DFT results

Q: What does r2SCAN give for Sc4Ag3Au (space group P4/mmm)?
A: The field gradient Vzz (Au) is -5.82 ×10²¹ V/m², the field gradient's asymmetry (Au) is 0.00, the quadrupole coupling size (Au) is 77.0 MHz and the highest NQR line (Au) is 38.5 MHz.